Simulation summary

MACE-MPA-0 (machine-learned potential) run on intermetallic Ti2Pt3Zn [C2/m] finished: formation energy = -0.8 eV/atom
r2SCAN+D3(BJ)-ATM run on CaZnOS [P6_3mc] (remark: doubtful: it includes the strain energy of another functional's geometry) finished: formation energy = -2.1 eV/atom
r²SCAN run on titanium platinum germanide Ti6PtGe2 [P-62m] finished: formation energy = -0.7 eV/atom
r2SCAN-L run on intermetallic Rh3Cu [R-3m] (remark: doubtful: it includes the strain energy of another functional's geometry) finished: formation energy = 0.0 eV/atom